Simulation summary

| crystal | symmetry | system | functional | remark | net spin on the atom (in its Voronoi cell) [electrons] |
|---|---|---|---|---|---|
| HfO2 | Pca21 | Ta on Hf's site next to Zr on Hf's site, charge -1, spin 1, about C1 symmetry, nucleus: Zr with 7 O at 2.06 to 2.32 Å, part of the defect, 3.34 Å from the atom with the most spin | r2SCAN on HSE06 geometries | the electron may be partly the host's own | 0.069 |
| 4H-SiC | - | C–Si defect pair (C_Si–Si_C), 4H polytype, charge +1, spin 1/2, on the hexagonal site of C and the quasi-cubic site of Si, about Cs symmetry, nucleus: Si with 3 C at 1.86 to 1.87 Å and 1 Si at 2.21 Å, 2.21 Å from the atom with the most spin | DD-PBE0 on HSE06 geometries | - | 0.002 |